[DFT-HSE06] Hf4P2SeS3Cl2, 2D slab (remark: doubtful: it includes the strain energy of another functional's geometry): mixing enthalpy ΔH_mix with respect to Hf2PS2Cl and Hf2PSe2Cl in the same 2D structure = 2.562 meV/atom